Computed values

Task: estimate the r2SCAN+rVV10//rev-vdW-DF2 result for the reaction Si2Cl6* → 2 SiCl3* on Si-terminated IrSi(011) (axes b < a < c) precovered with 7.6 Cl per nm² (slab area 1.57 × 10⁻¹⁴ cm² per cell) (remark: the same calculation in rev-vdW-DF2 missed its lab check on clean surfaces' barriers; the layer rearranges into a higher form than its reference, and a lower one may exist; only an estimate, as no saddle converged).
Answer: activation barrier from the adsorbed reactant 3.85 eV and energy of the transition state relative to the gas-phase reactant 3.40 eV